First-principles data

IrPtCu2 (R-3m, rhombohedral) / r2SCAN meta-GGA / saturation magnetisation μ_0M_s: 0.089 T / spin polarization P at the Fermi energy: -27 %
CsCrP2O7 (P21/c, monoclinic) / r2SCAN+U / conduction-band effective mass along b: 1.9 m_0 / electron effective mass along the a axis: 3.6 m_0
BaPdPt2Si2 (P-3m1, trigonal) / r2SCAN meta-GGA / maximum ρλ over the transport axes: 73.9 ×10⁻¹⁶ Ω m²
Ta4W3Mo4 (C2/m, monoclinic) / r2SCAN meta-GGA / E_form: -0.1 eV atom⁻¹